Calculated properties

* Ga2AlTe3 in C2/m: r2SCAN+rVV10 bulk/shear modulus ratio 1.64, speed of longitudinal sound waves 2.89 km s⁻¹, speed of sound (transverse waves) 1.68 km s⁻¹, Debye velocity 1.86 km s⁻¹, characteristic Debye temperature Θ 177 K, lower limit of lattice thermal conductivity 0.35 W m-1 K-1
* monoclinic Cs5AmO6 in C2/m, no. 12: r2SCAN meta-GGA electron effective mass along an axis tilted 3 degrees from [101] 8.2 m₀, effective mass of electrons along the crystallographic b axis 17 m₀, electron effective mass along [10−1] 20 m₀